formula & system & theory & remark & result \\
\hline
uncovered (0001) face of ruthenium & C atom (bonded to 3 H and C) of intact adsorbed SiMe3(OEt), coverage 0.99 × 10¹⁴ cm⁻² & r2SCAN ΔSCF on r2SCAN+rVV10 geometries & its lab check passed, but had no case like this; at best metastable, as a reacted form is lower & C 1s binding energy (referenced to the Fermi level, calibrated to one measured line) 284.77 eV \\
gaseous Pt(OH)2⁺ & doublet, cation of: dihydroxoplatinum & r2SCAN-D4//ωB97X-D3(BJ) & a ground state's spin is unsure & E_el(quartet) − E_el(doublet) 0.22 eV \\
SiHF adsorbed on the Mo (111) facet & - & RPBE//rev-vdW-DF2 & the same calculation in rev-vdW-DF2 missed its lab check; some starts fell apart, so it may be short-lived & reaction energy to form it from the gases HF, SiH4 and H2 -2.55 eV \\
gas-phase reaction AsCl2(NEt2) → AsCl2 + NEt2 & - & ωB97M(2)//PBE0-D3(BJ) & not checked against measurements & BDE at 298 K 257.8 kJ/mol \\
Ru(C4H6)⁺ + CO + 2e⁻ channel in electron ionization of gas-phase Ru(C4H6)(CO) & ligand: butadiene & ωB97M-V//ωB97X-D3(BJ) & not checked against measurements & minimum energy thermochemically required for the reaction at 0 K 8.38 eV \\
Al substituting for Co at the Σ5 (310)[001] symmetric tilt grain boundary in fluorite CoSi2 & solute coverage of one atom per 0.89 nm² & DFT (PBEsol) & not checked against measurements & energy of the solute at its most stable segregation site minus that on a substitutional site in bulk CoSi2 -2.19 eV \\
gas-phase reaction SiF3I → SiF3 + I & - & PBE0-D3(BJ) & - & BDE at 298 K 320.7 kJ/mol; reaction entropy at 298 K and 1 bar 135 J/(mol K) \\
OH-terminated amorphous SiO2 (4.1 OH nm⁻²) & F atom (bonded to Ti; accepting an H bond from O; one of 4 alike) of intact adsorbed TiF4, coverage 0.69 × 10¹⁴ cm⁻² & HSE06 ΔSCF on r2SCAN+rVV10 geometries & not checked against measurements; one small patch, and a learned potential made the glass; the surface is metastable, as it has a lower form & F 1s core-level shift (CLS) from the line of F bound to Ti in gas-phase TiF4 -2.36 eV \\